As measured, MoRh (phase not stated) has a band gap of 0 eV (a metal, no gap). According to MS-PBEl, B19 MoRh has a calculated band gap of 0.00 eV.

At the HSE06 level, ordered AlP₀.₄As₀.₆ [I4̄m2, tetragonal] shows a calculated band gap of 2.12 eV.